## clean (110)-oriented GaAs surface, N atom (in C2H6N; bonded to 2 C, and to Ga of the surface) of the adsorbed product of the step Hf(NMe2)4 → Hf(NMe2)3* + NMe2*, coverage 0.74 × 10¹⁴ cm⁻²
r2SCAN ΔSCF on r2SCAN+rVV10 geometries results
remark: its lab check passed, but had no case like this; the product may have lower forms
N 1s core-electron binding energy (CEBE) from the adsorbate-free substrate's vacuum level on a scale anchored to one measured line: 402.17 eV

## one Zn atom on defect-free freestanding single-layer 1H-MoTe₂
HSE06+rVV10 on r2SCAN+rVV10 geometries results
remark: not checked against measurements
out-of-plane migration barrier through the layer from the landing site: 1.85 eV

## gas-phase dissociative electron attachment e⁻ + TaCl2(OEt) → TaCl(OEt)⁻ + Cl
r2SCAN-D4//ωB97X-D3(BJ) results
remark: not checked against measurements; a ground state's spin is unsure
0 K thermochemical threshold energy: 4.21 eV

## non-crystalline Si₄O₅N₂, one Xe atom, bottleneck geometry for a single cell: centre to nearest atom of the empty glass 1.74 Å, ring composition 8 Si, 3 N and 5 O, shortest guest–glass separation Xe···O 2.68 Å
rev-vdW-DF2 on r2SCAN+rVV10 geometries results
remark: not checked against measurements; a learned potential made the glass
overall permeation barrier along the optimal minimum-energy path (MEP) through the glass, referenced to the isolated gas species: 2.66 eV
overall diffusion barrier along the optimal minimum-energy path (MEP) through the glass, referenced to the lowest-energy site: 2.18 eV